Simulation summary

We ran r2SCAN+rVV10 on sulvanite Cu3VS4 in P-43m and found that its density is 4.04 g/cm³, its energy above competing phases is -98 meV/atom and its cohesive energy is 4.40 eV/atom. In the lab, it shows a density of 3.86 g/cm³ (sulvanite).
When F3ITh in P2_1/m is calculated with r2SCAN+rVV10, the density is 7.01 g/cm³ and the cohesive energy is 5.74 eV/atom.
We ran r2SCAN+rVV10 on Br6LuNaRb2 in P2_1/c and found that its formation energy is -2.03 eV/atom.
We ran DFT-r2SCAN on Bi2ZnO6 in P42/mnm and found that its density is 8.35 g/cm³, its energy above competing phases is 48 meV/atom, its cohesive energy is 3.62 eV/atom and its states at Fermi level is 0.04 per eV per atom.